Simulation summary

Calculations on bismuth magnesium titanate (Bi2MgTiO6) (space group R3) with r2SCANh yield a ΔH_f of -2.24 eV/atom.